rev-vdW-DF2 predicts that Al/Sc-terminated Al₃Sc(111) with adsorbed ScHCl₂ has a d_Sc–H of the adsorbed species of 2.07 Å.